Simulation summary

MgZnSeS (#156), temperature: 300 / HSE06 / phonon thermal conductivity in the direction of highest conductivity at 300 K from HSE06 Boltzmann transport calculations 18.63 W/m-K / average lattice thermal conductivity without isotope scattering at 300 K from the Boltzmann transport equation using HSE06 17.67 W/m-K / proportion of heat-carrying phonon scattering due to 4-phonon interactions at 300 K (Peierls-Boltzmann equation, HSE06 hybrid functional) 13.0 % / thermal-conductivity-weighted median phonon mean free path at 300 K from HSE06 BTE calculations 107.1 nm / 300 K lattice thermal conductivity (LTC) along a from the Peierls–Boltzmann equation using HSE06 18.63 W/m-K / lattice thermal conductivity along the b axis at 300 K from the Boltzmann transport equation with HSE06 18.63 W/m-K
Ac₅GaTe₄ (#87) / r2SCAN+rVV10 / plasma frequency anisotropy ω_p,mid/ω_p,max along the principal axes 0.86 / flat-surface absorptance averaged over the solar spectrum 63 % / luminous transmittance in daylight (10 nm film) 57 % / LSPR quality factor −ε′/ε″ (λ = 633 nm) 0.00 / reflectivity at 633 nm 25 % / polarization contrast in reflectance at 633 nm 1 points
V₂MoRu (#225) / r2SCAN / r2SCAN resistivity of a square wire of width 8 nm at 300 K 34.7 μΩ·cm
Cu₂SnTeS₂ (#44), (011) facet / r2SCAN / surface energy per unit area 0.31 J/m²
tetragonal diiron boride / r2SCAN, quasi-harmonic to first order / r2SCAN-calculated average linear thermal expansivity at T = 300 K 9.6 ×10⁻⁶ K⁻¹ / average linear thermal expansion coefficient from 300 to 1000 K calculated with r2SCAN 10.9 ×10⁻⁶ K⁻¹ / r2SCAN Grüneisen parameter γ at 300 K 1.79 / (∂P/∂T)_V at 300 K (r2SCAN) 6.65 MPa/K [measured: linear thermal expansion coefficient 7.85 10⁻⁶/K (CuAl2 type)]
La₅Se₇ (#12) / r2SCAN / width of the transparency window above the lowest plasmon 0.92 eV / spectral bandwidth of optical hyperbolicity 0.33 eV / C* value in CIELAB colour space 6 / lightness index L* 54 / CIE a* 0.00 / CIE 1976 colour parameter b* -6
BaV₁₃O₁₈ (#2) / r2SCAN+U / bulk modulus B 156 GPa
LaYO₂(O₂) (#8) / r2SCAN, from the elastic constants / longitudinal elastic wave velocity of the polycrystalline aggregate 6.17 km s⁻¹ / polycrystalline transverse sound velocity 3.17 km s⁻¹ / Θ_D (elastic) 434 K
Y₄C₂F (#74), (110) facet / r2SCAN / work function φ 2.53 eV
rock salt barium polonide, wavelength: 500, thickness: 2000, diameter: 50, bias: 3, gap: HSE06, bands: semilocal / a photodiode's simulation (drift-diffusion, with HSE06's gap and AMSET on r2SCAN's bands) / PD bandwidth 1.38 GHz / QE at 500 nm 100 % / bandwidth × quantum efficiency 1.38 GHz / saturation photocurrent per unit area 65.6 A/cm²
Ti₃SnN₂ (#194), (202̄3) facet / r2SCAN / surface energy per unit area 1.43 J/m²
LaFe4Sb12 (Im-3) / r2SCAN / magnetic moment per atom 0.00 μB per atom
SrNd₄Si₃O₁₃ (#173) / r2SCAN / shear modulus of elasticity 63 GPa / modulus of elasticity 163 GPa
cryolite (sodium aluminum fluoride) / DD-RSH-CAM / computed VBM–CBM gap 14.62 eV
NdCuAg (C2/m), (31-2) surface / r2SCAN / surface energy per unit area 1.05 J/m²
TiV₂C (#63) / r2SCAN / rms electron velocity at the Fermi level 2.58 10⁵ m/s
palladium (Pd), (111) facet / PBEsol / surface energy per unit area 1.70 J/m² [measured: Pd (fcc, Fm-3m): mean surface energy 2.1 J/m²]
PrNiIn₄ (#63) / r2SCAN / crystallographic density D_x 8.07 g/cm³ / formation energy with respect to competing phases -3 meV per atom / N(E_F) 0.37 per eV per atom
Sr₂CaAlO₄F (#69) / r2SCAN / phononic thermal conductivity κ_ph parallel to the crystallographic a axis at 300 K from the BTE at the r2SCAN level 2.31 W/m-K / lattice thermal conductivity along the b axis at 300 K (BTE, r2SCAN) 2.42 W/m-K / c-axis phonon thermal conductivity κ_ph at T = 300 K (Boltzmann transport equation, r²SCAN meta-GGA) 2.38 W/m-K / MFP below which phonons contribute 50% of κ_lat at 300 K (r²SCAN, BTE) 8.6 nm / average LTC at 300 K excluding isotope scattering, from r2SCAN Boltzmann transport calculations 2.37 W/m-K / 4-phonon to total scattering rate ratio for heat-carrying modes (phonon BTE, r2SCAN, 300 K) 17.1 %
La2MnTiO6 (P21/c) / r2SCAN / band strength A of the most intense infrared absorption 1328 km/mol per formula unit / ΣI_IR/V (all modes) 98.47 km/mol per Å³ / strength of the most intense infrared absorption line normalised to the summed strength of all lines 11 % / ω_max(Γ) without LO-TO splitting 656 cm-1
Ca₂As (#166) / rev-vdW-DF2 / enthalpy of formation -0.88 eV atom⁻¹
Ca₄Al₂Si₂O₁₁ (#5) / HSE06 / computed VBM–CBM gap 6.57 eV
beta-manganese(II) sulfide (#216) / r2SCAN+rVV10 / crystallographic density D_x 3.44 g/cm³ / formation energy with respect to competing phases -66 meV per atom / atomization energy per atom 4.37 eV atom⁻¹ [measured: density 3.27 g/cm³ (β, red, cubic); MnS (Fm-3m): cohesive energy 4.03 eV per atom]
NdBiAl₂O₆ (#146), (112̄3) facet / r2SCAN+rVV10 / surface energy per unit area 1.62 J/m²